Computed values

optB88-vdW gives rhombohedral LiZnSH in R3̄m a formation energy of -0.74 eV atom⁻¹.

optB88-vdW gives 3R-tantalum diselenide an electronic density of states near the Fermi level (within about 0.4 eV) of 0.676 states/eV per atom.

PBEsol predicts that AgGe2SiP4 in Fmm2 has an incompressibility of 75 GPa.

r2SCAN predicts that rhombohedral NiAg₂In₄ in R3̄m has an atomic volume of 21.7 Å³/atom.